Calculated properties

Task: estimate the HSE06 result for a phosphorus interstitial in beta-yttrium fluoride (remark: a lower state may be missing; a charge may not be stable; the carriers may be the host's own; the host's gap may be too narrow; this method missed its lab check).
Answer: (3-/4-) thermodynamic transition level above the valence band edge 9.80 eV, (3-/4-) thermodynamic transition level below the conduction band edge 0.43 eV, (4-/5-) thermodynamic transition level above the valence band edge 10.00 eV and (4-/5-) thermodynamic transition level below the conduction band edge 0.22 eV

Q: What does harmonic transition-state theory on optB88-vdW//rev-vdW-DF2 give for the reaction Ru(Me-amd)2(CO)2* → Ru(Me-amd)(CO)2* + Me-amd* on Ru(10-15) precovered with 5.9 CH3 per nm² (1.69 nm² cell, Me-amd: N,N'-dimethylacetamidinate) (remark: the same calculation in rev-vdW-DF2 missed its lab check on clean surfaces' barriers; the layer rearranges into a higher form than its reference, and a lower one may exist; the search may have missed a lower arrangement of the layer; may be too fast, as any rise to the separated fragments isn't counted)?
A: The log10 k$_{fwd}$ (s⁻¹) at 200 °C is 12.1, the log10 k$_{fwd}$ (s⁻¹) at 300 °C is 12.4, the log10 k$_{fwd}$ (s⁻¹) at 400 °C is 12.6 and the log10 of the reactive sticking coefficient at 300 °C, neglecting site blocking by the layer is 0.0.

Task: estimate the rev-vdW-DF2 result for the reaction Ni(CH$_{2}$CHCH$_{2}$)$_{2}$* → Ni(CH$_{2}$CHCH$_{2}$)* + CH$_{2}$CHCH$_{2}$* on Ni/Si-terminated NiSi(111) precovered with 2.6 H per nm² (cell cross-section 1.16 nm^2) (remark: the layer rearranges into a higher form than its reference, and a lower one may exist).
Answer: stretched Ni-C bond length in the TS geometry (bond breaking) 2.22 Å, absolute value of the transition-state imaginary frequency, frozen slab 124 cm^-1, net atomic Bader charges summed over the adsorbate in the transition state -1.27 e and ΔZPE‡ (forward) -0.05 eV

Task: estimate the result of a collision-limit estimate on CCSD(T)//PBE0-D3(BJ) for the gas-phase reaction CoCp(C4H6) → CoCp + butadiene (C4H6: butadiene) (remark: not checked against measurements; a large T1 diagnostic; the program warned about an electronic state).
Answer: log10 of the upper limit to the high-pressure-limit rate constant (s⁻¹) at 200 °C -13.7, log10 of the upper limit to the high-pressure-limit rate constant (s⁻¹) at 300 °C -7.8 and log10 of the upper limit to the high-pressure-limit rate constant (s⁻¹) at 400 °C -3.6

Task: estimate the r2SCAN ΔSCF on HSE06 geometries result for a Hf atom (bonded to 6 O at 1.92 to 2.35 Å; 3.4 Å from the defect's centre; 1.2 Å into the monoclinic HfO2 from the interface) at an O vacancy (charge 0; 3.4 Å into the monoclinic HfO2 from the interface) in a stack of interface model of monoclinic HfO$_{2}$(001) on a-SiO$_{2}$ (remark: atoms' shifts narrowly missed their lab check; one small model of the interface; the frozen core made Hf's shifts 21% too large in test molecules).
Answer: Hf 4f chemical shift relative to the same atom in the absence of the defect -0.19 eV

Task: estimate the r2SCAN + one-dimensional multiphonon theory with HSE06 coupling result for N on O's site in θ-Al2O3 (C2/m) (on the O site with 3 Al neighbours at a mean 1.79 Å, net spin 1 μB at charge 0 and 0 μB at charge -1, in a metastable form at charge -1) (remark: depends on where the coupling is taken; such values missed their lab check badly, and real capture can be far faster).
Answer: direct MPE electron capture cross section at 300 K (initial charge 0) 5.5e-21 cm²

Q: What does r²SCAN give for o-Hf$_{0.5}$Zr$_{0.5}$O$_{2}$ (Pbcn) (lattice-matched to the polar phase's (011) plane under +2% biaxial strain, own minimum-energy orientation, cation disorder from a single Hf$_{16}$Zr$_{16}$O$_{64}$ SQS) (remark: not checked against measurements)?
A: The min(a$_{pc}$, b$_{pc}$, c$_{pc}$) is 4.862 Å, the median of the three pseudocubic lattice parameters is 5.372 Å and the length of the longest pseudocubic cell edge is 5.644 Å.

Q: What does RPBE on r2SCAN geometries give for Ge migration by the vacancy mechanism in Ni2Al3 (P-3m1) (on Al's site, paired with a vacancy of Al) (remark: not checked against measurements; an upper bound; activation energies built on it missed their lab check)?
A: The migration barrier within the (001) plane is 0.82 eV, the upper bound on the migration barrier for three-dimensional diffusion is 1.12 eV and the energy of the highest solute–vacancy exchange transition state above the lowest-energy solute–vacancy pair is 0.66 eV.